DFT results

r2SCAN+rVV10//rev-vdW-DF2 predicts that the MoO2Br2 adsorbate on Mo(111) (remark: the same calculation in rev-vdW-DF2 missed its lab check) has a surface binding energy of the adsorbate, Eb (negative if bound) of -7.15 eV and a formation energy ΔEf with respect to solid molybdenum and gaseous HBr, H2O and H2 of -7.61 eV.

r2SCAN predicts that interstitial F at the Σ3 (112)[1-10] symmetric tilt grain boundary in fluorite CoSi2 (most energetically favourable site, 1 impurity atom per 1.04 nm²) has a r_min(F–Si) measured from the solute of 1.88 Å, a q_Bader of the F solute of -0.96 e and a Voronoi cell volume of the F solute of 12.1 Å³.

r2SCAN gives an In atom (bonded to 5 O; 3.91 Å from the defect) at an O vacancy holding two H (charge 0; as two H on metals; the missing O was bonded to 4 In; nearest metals In at 2.1 Å, In at 2.2 Å, In at 2.2 Å, In at 2.3 Å and Zn at 3.5 Å) in amorphous indium-zinc oxide (1:1 In:Zn) (remark: such values missed their lab check, which had only other elements; a learned potential made the glass) a ¹¹⁵In NMR quadrupolar coupling parameter C_Q of 208 MHz and a η (EFG) of 0.27.

dielectric-dependent range-separated hybrid r2SCAN gives a vacancy of Te in free-standing monolayer 2H-MoTe2 (remark: such values missed their lab check) a (+1/0) level relative to the valence band maximum of -0.06 eV, a (+1/0) level's depth below the conduction band minimum of 1.97 eV, a vacuum-referenced (+1/0) charge transition level of -5.46 eV, a (0/-1) level relative to the valence band maximum of 1.32 eV, a (0/-1) level's depth below the conduction band minimum of 0.58 eV and a vacuum-referenced (0/-1) charge transition level of -4.08 eV.

r2SCAN+rVV10 predicts that Hf(NO3)4 adsorbed on a full inhibitor layer of aniline (bound by aniline → C6H6N* + ½ H2; 2.0 per nm²), less one molecule per cell, on clean W(110) (1.48 nm² supercell) (remark: the adsorbed precursor is ionized, so this holds only at about one per cell) has a minimum O(molecule)–H(inhibitor) distance of 2.28 Å, a z-position of the precursor Hf relative to the top heavy atom of the undisturbed layer of 3.2 Å and a net Bader charge of the adsorbed molecule of -0.45 e.

ωB97X-D3(BJ) gives the gas-phase reaction HfCpCl3 + Si(CH3)(OSiH3)3 → Hf(CH3)Cl3 + Si(OSiH3)3(cyclo[CHCHCHCHCH]) (second reactant: a molecular model of a methyl; surface modeled: a low-k organosilicate) a length of the reacting Hf–C bond in the first reactant of 2.47 Å, a Mayer bond index for the Hf-C bond that reacts in the first reactant of 1.82, a Hf Hirshfeld charge (first reactant) of 0.56 e, a d(Si–C) of the reacting bond in the second reactant of 1.84 Å, a BO_Mayer(Si–C) of the reacting bond in reactant 2 of 1.22 and a q(Si) (Hirshfeld, reacting atom of reactant 2) of 0.57 e.

optB88-vdW//rev-vdW-DF2 predicts that splitting of chemisorbed CH3CH2CHC into adsorbed CH3CHCHC and a hydrogen adatom on Si-terminated Mo3Si(110) (remark: not checked against measurements) has a reaction energy at infinite separation of the adsorbed species of 0.33 eV.

rev-vdW-DF2 gives CH3OH* -> CH2OH* + H* on IrSi(011) with Si termination, in the b < a < c setting (remark: not checked against measurements) a reaction energy at infinite separation of the adsorbed species of 0.24 eV.

r2SCAN predicts that a Si dangling bond (backed by three Si, a model of the Pb1 centre) near the interface of interface between SiO2 and Si(001) (0.6 Å into the Si from interface 2, total charge 0, reaction: Si-H + H2O → Si-OH + H2) (remark: one path at one site in one model; not checked against measurements) has an IS energy vs. isolated neutral passivated site + H2O(g) of -0.04 eV and a transition-state energy relative to the isolated neutral passivated site and gas-phase H2O of 1.47 eV.

ωB97X-D3(BJ) predicts that the gas-phase reaction H2O + cyclo[OSiH2OSiH2OSiH2] → HOSiH2OSiH2OSiH2OH (second reactant: a molecular model of a siloxane ring of three Si; surface modeled: silica) has a Hirshfeld charge of the reaction-site Si atom in the product of 0.48 e.

RPBE//rev-vdW-DF2 predicts that the carbon-depositing step CCHCHCCCHCC* → CCHCHCCCHC* + C* on the (211) face of iridium (remark: not checked against measurements) has a reaction energy at infinite separation of the adsorbed species of -0.05 eV.

PBEsol + Boltzmann transport with a constant mean free path gives Ru3Al2B2 (space group #65) (r²SCAN geometry, c < a < b setting) (remark: the same calculation in r2SCAN missed its lab check) an apparent carrier concentration from the magnitude of the mean Hall coefficient at 295 K of 8.88 ×10²² cm⁻³ and a Hall mobility per nm of mean free path at 295 K of 0.489 cm2/V·s.

harmonic transition-state theory on RPBE//rev-vdW-DF2 gives the reaction Me-amd* + CH3CH2OH* → HMe-amd* + CH3CH2O* on Ru(0001) (HMe-amd: N,N'-dimethylacetamidine, Me-amd: N,N'-dimethylacetamidinate) a log10 of the forward rate coefficient in s⁻¹ per surface site at 200 °C, for unit coverages of the reactants of 8.6, a log10 of the forward rate coefficient in s⁻¹ per surface site at 300 °C, for unit coverages of the reactants of 9.1, a log10 of the forward rate coefficient in s⁻¹ per surface site at 400 °C, for unit coverages of the reactants of 9.5 and a log10(k_rev/s⁻¹) at 300 °C, per site at unit coverages of 10.1.

B3LYP-D4/C-PCM gives the third transition state in the aqueous cleavage of the Si-Ge bond of SiH(GeH3)(SiH3)-GeH3 (a cluster model of SiGe) by water (3 further explicit waters, in pure water, associative path; at this point: 2 H transfers) a Si–Ge distance to the leaving group of 4.073 Å and an unsigned wavenumber of the imaginary mode of 1290 cm^-1.

r2SCAN gives an O atom (neighbours In at 2.07 Å (which has 4 O), In at 2.08 Å (5 O), In at 2.10 Å (6 O); 3.32 Å from the defect) at an O vacancy (charge +1; the missing O was bonded to 3 In; nearest metals In at 2.1 Å, In at 2.1 Å, In at 2.5 Å, Zn at 2.9 Å and In at 3.3 Å) in amorphous oxide with a metal composition of In:Ga:Zn = 4:2:3 (remark: not checked against measurements; a learned potential made the glass; it may ionize in a larger cell; this form is never the stable one in HSE06) a ¹⁷O isotropic hfcc of -65.6 MHz, a smallest-magnitude principal component of the oxygen-17 hyperfine interaction of -55.6 MHz, an intermediate-magnitude ¹⁷O A-tensor principal component of -55.9 MHz and a ¹⁷O HFC tensor principal value of greatest magnitude of -85.3 MHz.

scalar-relativistic Hartree-Fock predicts that the Co–Ir pair (neutral atoms, isolated) (most stable electronic state found, E = 0 for the dissociated atoms) (remark: not checked against measurements) has an interaction energy at a separation of 0.35 Å of 7433.0 eV, an interaction energy at a separation of 0.4 Å of 5019.0 eV, an interaction energy at a separation of 0.45 Å of 3510.5 eV, an interaction energy at a separation of 0.5 Å of 2523.2 eV, an interaction energy at a separation of 0.6 Å of 1352.0 eV and an interaction energy at a separation of 0.7 Å of 732.6 eV.